First-principles data

Crystal	Symmetry	Theory	Remark	Net moment [μB/atom]
monoclinic SbO2(OH)·H2O	Pc	r2SCAN+D4	-	0.00
tetragonal ThAl2BeN4	I-42m	r2SCAN	-	0.00
monoclinic Mg5TeSe3S	P21	r2SCAN	-	0.00
hexagonal AlFe3Nb2	P63/mmc	r2SCAN	-	0.00
SnPO4	C2	r2SCAN	-	0.00
orthorhombic W10Ge10Si9	Amm2	r2SCAN	-	0.00
hexagonal lanthanum metal	P6/mmm	r2SCAN+rVV10	-	0.00
orthorhombic Cd3(CO3)(SeO3)(OH)2	Pnma	r2SCAN	-	0.00
orthorhombic Si8O17	Cmm2	r2SCAN	-	0.00
zinc-blende magnesium selenide	F-43m	HSE06	-	0.00
orthorhombic AlIn2Pd5	Pbam	r2SCAN	-	0.00
rhombohedral Ti5Ge4N3	R-3m	r2SCAN	-	0.00
monoclinic NiMgNd2O6	P21/c	r2SCAN	4f moments left out	0.00
orthorhombic GaCo3Ta3SiAs	C2221	r2SCAN	-	0.00
rhombohedral SnCo4Pa	R3m	r2SCAN	-	0.83
monoclinic Cd5Hg5Se4S6	P2	r2SCAN+rVV10	-	0.00
orthorhombic Ni7Sr14O27	Immm	r2SCAN	the magnetic order is undecided	0.07
orthorhombic PaAgCsAsSe2	Cmcm	r2SCAN	-	0.00
hexagonal Rh2YSi	P63/mmc	r2SCAN	-	0.00
tetragonal Pd9Nb2Y	I4/mmm	r2SCAN	-	0.00
SrAl2ThO6	P4/mmm	r2SCAN	-	0.00
orthorhombic HfCs2I4Br2	Imm2	r2SCAN+rVV10	-	0.00
monoclinic sodium pyrosulphate	C2	HSEsol	-	0.00
monoclinic Al2MnNiBe2O8	P21/m	r2SCAN+U	-	0.00
orthorhombic HgMg3O2F4	Cmcm	HSE06	-	0.00
CsRe8Te8Se8Cl31	P1	HSE06+D3	-	0.00
orthorhombic CdCu24Sr7O32	Cmmm	r2SCAN+U	-	0.00
cubic Pd2Y	Fd-3m	r2SCAN	-	0.00
vacancy-ordered double perovskite cesium hexachlorotellurate(IV)	-	r2SCAN	-	0.00
orthorhombic BeZnSi2N4	Pmn21	HSE06	-	0.00
rhombohedral Pt2Te3	R-3c	r2SCAN	-	0.00
triclinic CeBi8Fe7B16O48	P-1	r2SCAN+U	the magnetic order is undecided	0.06